Calculated properties

rhombohedral FeCo₃Ni₃ (112̄0) surface (R3m, rhombohedral), 3.7 Å slab by PBEsol -> net moment 1.5 μB/atom
IrCo4Ni2 (R3m), (11-20) surface, 5.1 Å film by r2SCAN -> net moment 1.5 μB/atom
Mg2VI6 (C2/m), sheet, 2 layers by EV93 -> net moment 0.3 μB/atom
tetragonal Mn₃Fe₃Ni₄ (110) surface (P4/mmm, tetragonal), 5.2 Å slab by HISS -> net moment 2.5 μB/atom
CmAs, film, in (001) orientation,, roughly 12 Å in thickness, erbium in place of the outermost curium by HSE06 -> net moment 2.5 μB/atom
tetragonal NbFeNi₂ (100) surface (I4/mmm, tetragonal), 9.0 Å slab by PBEsol -> net moment 0.4 μB/atom
Pt2Co4NiIr3Al10 (Cm) by r2SCAN -> net moment 0.2 μB/atom
Cs₂MoOF₅, film, in (100) orientation,, approx. thickness: 10 Å, orientation: {110} (parent cubic basis), substitution: Br for outermost F by HSE06 -> net moment 0.1 μB/atom